DFT results

compound & symmetry & case & functional & remark & result \\
\hline
SnNi₆Se₂ & #8 & In_{Sn} defect, 1 out of 4 & r²SCAN & - & lattice constant a 5.177 Å; lattice constant b 5.177 Å; lattice constant c 9.655 Å; mean distance from the doped site to its 12 nearest neighbours 2.619 Å; change in volume per atom -0.024 % \\
PtLa₂As & #63 & (010) facet, 11.8 Å slab & GGA-PBEsol & - & work function 3.56 eV \\
Ga₂CuAgSe₂Te₂ & #5 & Zn_{Ga} defect (site 1 of 2), 10% Zn-doped & HSE & - & computed widest gap near the Fermi level 1.099 eV; computed gap between filled and empty levels 0.000 eV \\
Fe2TlSe2 & I4/mmm & (100) surface, 3.6 Å film & GGA-PBEsol & - & density of states within about 0.2 eV of the Fermi level 0.507 states/eV per atom; spin polarisation near the Fermi level 18.57 %; largest spin moment on one atom 2.576 μB \\
NbHf₂TiO₈ & #65 & (100) facet, 10.1 Å slab & MS-PBEl & - & density of states within about 0.2 eV of the Fermi level 0.140 states/eV per atom; spin polarisation near the Fermi level 99.42 %; largest spin moment on one atom 0.895 μB \\
Pt₃Hf₅ & #193 & neutral Hf_{Pt} defect, supercell size: 32 atoms & MS-PBEl & - & density of states within about 0.4 eV of the Fermi level 0.854 states/eV per atom \\
AgLa₂Si₃ & #187 & (11-20) facet, 8.4 Å slab & HSE & - & computed band gap 0.00 eV \\
LaAuIn & - & (001) film, about 12 Å thick (on the ordered crystal's own axes), with Sr for the outermost La & AM05 & - & density of states within about 0.2 eV of the Fermi level 0.716 states/eV per atom \\
Y3PdAl5 & P-62m & (10-10) surface, 12.1 Å film & GGA-PBEsol & - & density of states within about 0.2 eV of the Fermi level 0.698 states/eV per atom \\
NbTiSb & #107 & (100) facet, 3.5 Å slab & vdW-DF3-opt2 & doubtful: it includes the strain energy of another functional's geometry & surface energy 1.85 J/m2 \\
InHf₄N₃ & #194 & C_{N} defect (site 2 of 2), 1 out of 18 & HSE & - & substitution energy 0.80 eV \\
In₄CuAg₃Te₈ & #81 & Tl_{In} defect (site 2 of 3), 1 out of 8 & r²SCAN & - & lattice constant a 6.440 Å; lattice constant c 12.84 Å; mean distance from the doped site to its 4 nearest neighbours 2.895 Å; change in volume per atom 0.465 % \\
Sn₄Cu₃AgNi₈ & #123 & As_{Sn} defect (next to 4 Ag, 2 Cu and 8 Ni), 1 out of 8 & r²SCAN & - & substitution energy 0.23 eV \\
Ca5Pt2 & C2/c & (001) surface, 11.2 Å film & r2SCAN+SOC & - & density of states within about 0.2 eV of the Fermi level 0.497 states/eV per atom \\
CsAgCl2 & P4/nmm & - & HSE & - & lattice constant a 5.107 Å; lattice constant c 9.989 Å; density 3.973 g/cm³; mean distance to the nearest neighbour 2.821 Å; shortest distance between two atoms 2.536 Å \\
RbCsF₄ & #65 & - & PET-MAD-S 1.6 (machine-learned potential) & - & energy of mixing from CsF2 and RbF2 in the I4/mmm structure 8.053 meV/atom \\